| compound | space group | functional | density [g/cm³] | mean distance to the nearest neighbour [Å] | lattice constant a [Å] | lattice constant c [Å] | mean distance from the Ni site to its 6 nearest neighbours [Å] | measured |
|---|---|---|---|---|---|---|---|---|
| Ta<sub>2</sub>NiO<sub>6</sub> | P4<sub>2</sub>/mnm | PBE | 8.220 | 2.002 | 4.784 | 9.119 | 2.097 | a = 4.722, c = 9.15 Å (trirutile) |